{"formula": "ZnCr2(PO4)2", "sg": "C2/c", "xc": "r²SCAN+U", "calculated min. direct gap [eV]": 2.01}
{"formula": "In2TaO5", "sg": "P2/c", "xc": "r²SCAN", "ΔHf [eV atom⁻¹]": -2.29}
{"formula": "Nb8Fe15Ru", "sg": "R-3m", "case": "double counting: fixed, bands: pbesol, kelvin: 600", "xc": "PBEsol+DMFT at 600 K with a fixed double counting, paramagnetic", "band gap of the paramagnetic state from DMFT [eV]": 0.0, "effective mass enhancement from dynamical mean-field theory": 2.05, "linear specific-heat coefficient γ (DMFT, per f.u.) [mJ/(mol K²)]": 219.1, "largest screened local moment along one axis from paramagnetic DMFT [μB]": 0.86, "largest instantaneous local magnetic moment along one axis from DMFT [μB]": 2.03}
{"formula": "Zn5MnO5(OH)6F", "sg": "P3m1", "case": "(11-20) slab, spin-unpolarized", "xc": "r²SCAN", "VBM depth below vacuum [eV]": 6.29}